compound & theory & remark & Allen-Feldman thermal conductivity at 300 K [W/(m K)] & thermal diffusivity at 300 K [mm²/s] \\
\hline
a-Hf$_{25.9}$Al$_{14.6}$O$_{31.6}$N$_{28}$ & r2SCAN+rVV10 & a learned potential made the glass; this method failed its lab check; its conductivities tend to be low & 0.772 & 0.316 \\
a-Ba$_{16.5}$Al$_{14.4}$Hf$_{10.3}$O$_{58.8}$ & r2SCAN+rVV10 & a learned potential made the glass; this method failed its lab check; its conductivities tend to be low & 0.536 & 0.279 \\
amorphous Sn58Zn27W15 oxide & r2SCAN+rVV10 & a learned potential made the glass; this method failed its lab check; its conductivities tend to be low & 0.712 & 0.292 \\
amorphous indium-selenium (19 at.% In and 81 at.% Se) & r2SCAN+rVV10 & a learned potential made the glass; this method failed its lab check; its conductivities tend to be low & 0.155 & 0.114 \\
a-Hf$_{20.7}$Ti$_{8.9}$Ta$_{3.3}$O$_{67.2}$ & r2SCAN+rVV10 & a learned potential made the glass; this method failed its lab check; its conductivities tend to be low & 0.850 & 0.333 \\
amorphous germanium-tellurium-selenium (36 at.% Ge, 28 at.% Te and 36 at.% Se) & r2SCAN+rVV10 & a learned potential made the glass; this method failed its lab check; its conductivities tend to be low & 0.142 & 0.111 \\
a-Hf$_{15.3}$La$_{13.8}$Zr$_{9.2}$O$_{46.3}$N$_{15.4}$ & r2SCAN+rVV10 & a learned potential made the glass; this method failed its lab check; its conductivities tend to be low & 0.745 & 0.333 \\
amorphous Zn53Sn30Si17 oxide & r2SCAN+rVV10 & a learned potential made the glass; this method failed its lab check; its conductivities tend to be low & 0.732 & 0.290 \\
amorphous silicon-carbon-oxygen-hydrogen (15 at.% Si, 51 at.% C, 5 at.% O and 29 at.% H, ρ = 2.197 g/cm³) & r2SCAN+rVV10 & a learned potential made the glass; this method failed its lab check; its conductivities tend to be low & 0.951 & 0.501 \\
a-Hf$_{21.8}$Si$_{8.6}$Zr$_{5.4}$O$_{49.4}$N$_{14.8}$ & r2SCAN+rVV10 & a learned potential made the glass; this method failed its lab check; its conductivities tend to be low & 0.735 & 0.313 \\
amorphous In18Te70Se12 & r2SCAN+rVV10 & a learned potential made the glass; this method failed its lab check; its conductivities tend to be low & 0.142 & 0.121 \\
amorphous Ge48Si12Se40 & r2SCAN+rVV10 & a learned potential made the glass; this method failed its lab check; its conductivities tend to be low & 0.238 & 0.157 \\
a-Hf$_{3.3}$Te$_{30}$O$_{66.7}$ & r2SCAN+rVV10 & a learned potential made the glass; this method failed its lab check; its conductivities tend to be low & 0.489 & 0.235 \\
a-In$_{26.8}$Ge$_{11}$O$_{62.2}$ & r2SCAN+rVV10 & a learned potential made the glass; this method failed its lab check; its conductivities tend to be low & 0.715 & 0.294 \\
amorphous Al53Si47 oxide & r2SCAN+rVV10 & a learned potential made the glass; this method failed its lab check; its conductivities tend to be low & 1.06 & 0.522 \\
a-Si:H (76 at.% Si and 24 at.% H, ρ = 2.041 g/cm³) & r2SCAN+rVV10 & a learned potential made the glass; this method failed its lab check; its conductivities tend to be low & 0.560 & 0.340 \\
a-Mg$_{16}$Al$_{14.4}$Si$_{10.7}$O$_{58.9}$ & r2SCAN+rVV10 & a learned potential made the glass; this method failed its lab check; its conductivities tend to be low & 1.26 & 0.537 \\
amorphous Ta58Ge25Zn9Al8 oxide & r2SCAN+rVV10 & a learned potential made the glass; this method failed its lab check; its conductivities tend to be low & 0.652 & 0.295 \\
amorphous Si45Te55 & r2SCAN+rVV10 & a learned potential made the glass; this method failed its lab check; its conductivities tend to be low & 0.131 & 0.116 \\
amorphous silicon-tellurium-sulfur (46 at.% Si, 14 at.% Te and 40 at.% S) & r2SCAN+rVV10 & a learned potential made the glass; this method failed its lab check; its conductivities tend to be low & 0.212 & 0.175 \\
amorphous arsenic-selenium-sulfur (26 at.% As, 69 at.% Se and 5 at.% S) & r2SCAN+rVV10 & a learned potential made the glass; this method failed its lab check; its conductivities tend to be low & 0.142 & 0.108 \\
a-Hf$_{15.2}$La$_{13.7}$Sc$_{8.1}$O$_{63}$ & r2SCAN+rVV10 & a learned potential made the glass; this method failed its lab check; its conductivities tend to be low & 0.771 & 0.329 \\
a-Zr$_{7}$Si$_{3.3}$Te$_{23}$O$_{66.7}$ & r2SCAN+rVV10 & a learned potential made the glass; this method failed its lab check; its conductivities tend to be low & 0.523 & 0.258 \\
a-Ga$_{2}$O$_{3}$ & r2SCAN+rVV10 & a learned potential made the glass; this method failed its lab check; its conductivities tend to be low & 0.930 & 0.357 \\
a-Ta$_{19.1}$Y$_{7.1}$La$_{6.1}$O$_{67.6}$ & r2SCAN+rVV10 & a learned potential made the glass; this method failed its lab check; its conductivities tend to be low & 0.702 & 0.310 \\
amorphous germanium-tellurium-selenium (23 at.% Ge, 30 at.% Te and 47 at.% Se) & r2SCAN+rVV10 & a learned potential made the glass; this method failed its lab check; its conductivities tend to be low & 0.127 & 0.105 \\
amorphous Si0.72Ca0.16P0.06Ti0.06O1.87 & r2SCAN+rVV10 & a learned potential made the glass; this method failed its lab check; its conductivities tend to be low & 0.825 & 0.454 \\
a-BC:H (25 at.% B, 48 at.% C and 27 at.% H, ρ = 2.007 g/cm³) & r2SCAN+rVV10 & a learned potential made the glass; this method failed its lab check; its conductivities tend to be low & 1.27 & 0.615 \\
a-Hf$_{19.8}$Sc$_{16.2}$O$_{64}$ & r2SCAN+rVV10 & a learned potential made the glass; this method failed its lab check; its conductivities tend to be low & 0.926 & 0.356 \\
amorphous In38Sn35Zn27 oxide & r2SCAN+rVV10 & a learned potential made the glass; this method failed its lab check; its conductivities tend to be low & 0.805 & 0.318 \\
a-Al$_{22.4}$Y$_{19}$O$_{51.6}$N$_{7}$ & r2SCAN+rVV10 & a learned potential made the glass; this method failed its lab check; its conductivities tend to be low & 0.941 & 0.406 \\
amorphous Si0.77La0.23O1.89 & r2SCAN+rVV10 & a learned potential made the glass; this method failed its lab check; its conductivities tend to be low & 0.684 & 0.374 \\